First-principles data

| formula | symmetry | theory | remark | energy of mixing from Ag2In2TeSe3 and Ag2Ga2TeSe3 in the C2 structure [meV/atom] |
|---|---|---|---|---|
| triclinic Ag2InGaTeSe3 | P1 | LDA | doubtful: it includes the strain energy of another functional's geometry | 1.239 |